{"formula": "C14 CeOs2", "sg": "P63/mmc, no. 194", "xc": "PBEsol+SOC", "a-axis resistivity at 300 K [μΩ cm]": 140, "ρc(300 K) [μΩ cm]": 72}
{"formula": "Y3Ag2Al7", "sg": "R-3m, no. 166", "xc": "DFT (r2SCAN)", "a-axis resistivity at 300 K [μΩ cm]": 20, "ρc(300 K) [μΩ cm]": 24}
{"formula": "BaPt", "sg": "P63/mmc, no. 194", "xc": "DFT (r2SCAN)", "a-axis resistivity at 300 K [μΩ cm]": 29, "ρc(300 K) [μΩ cm]": 26}
{"formula": "CaAuSn", "sg": "Imm2", "xc": "PBEsol+SOC", "a-axis resistivity at 300 K [μΩ cm]": 29, "b-axis resistivity at 300 K [μΩ cm]": 24, "ρc(300 K) [μΩ cm]": 32}
{"formula": "Y2Ni3PdGe4", "sg": "P-4m2, no. 115", "xc": "DFT (r2SCAN)", "a-axis resistivity at 300 K [μΩ cm]": 20, "ρc(300 K) [μΩ cm]": 30}
{"formula": "ScCuSi", "sg": "Pnma, no. 62", "xc": "DFT (r2SCAN)", "a-axis resistivity at 300 K [μΩ cm]": 87, "b-axis resistivity at 300 K [μΩ cm]": 41, "ρc(300 K) [μΩ cm]": 40}
{"formula": "RhHf2N2", "sg": "I4/mmm, no. 139", "xc": "DFT (r2SCAN)", "a-axis resistivity at 300 K [μΩ cm]": 12, "ρc(300 K) [μΩ cm]": 79}
{"formula": "NbAu2", "sg": "P6/mmm, no. 191", "xc": "PBEsol+SOC", "a-axis resistivity at 300 K [μΩ cm]": 26, "ρc(300 K) [μΩ cm]": 7.1}